At the r2SCAN meta-GGA level, TaAg2Cu [P4/mmm] shows a density of states within about 0.2 eV of the Fermi level of 0.524 states/eV per atom and a mean Fermi velocity of 5.628 10⁵ m/s. At the DFT-LDA level, Au2SnSb [P4/mmm] (+0.8% uniaxial strain along [110]) shows a density of states within about 0.2 eV of the Fermi level of 0.449 states/eV per atom and a mean Fermi velocity of 11.25 10⁵ m/s. At the rev-vdW-DF2 level, AuNCO [Pm] shows an extinction coefficient at 193 nm of 1.596. At the mBJ level, zircon-type YVO4 shows a mean electron effective mass of 1.57 m_e.